DFT results

La4RuCu3 [Pmm2] was studied in DFT (PBEsol), where its Debye temperature from elastic constants equals 164.7 K.

Ni$_2$Ir$_8$V [C2/m] was studied in DFT (PBEsol), where its Debye temperature from elastic constants equals 432.6 K.

Within DFT (PBEsol), ZnPtSr [Pnma] is found to have a Debye temperature from elastic constants of 221.5 K.

Within DFT (PBEsol), NiCo$_2$Rb$_2$S$_4$ [Fmmm] is found to have a Debye temperature from elastic constants of 190.5 K.

Within PET-OMat-S (machine-learned potential), Zn$_3$Ir$_2$NiLa$_3$ [P-62m] is found to have a Debye temperature from elastic constants of 211.7 K.

Within PET-OMat-S (machine-learned potential), BiSn$_4$In$_4$Sb$_3$ [P-43m] is found to have a Debye temperature from elastic constants of 80.64 K.

AlGaZn$_2$La [Imm2] was studied in DFT (PBEsol), where its Debye temperature from elastic constants equals 357.0 K.

Within DFT (r2SCAN), Li2Si3GeAs6 [P1] is found to have a Debye temperature from elastic constants of 327.9 K.